First-principles data

DD-PBE0 on HSE06 geometries gives W on Ge's site in diamond-cubic Ge (space group Fd-3m) (at the measured lattice, charge 0, spin 1, about Td symmetry) a net spin on all the Ge atoms of 0.40 electrons and a net spin on all the W atoms of 1.60 electrons.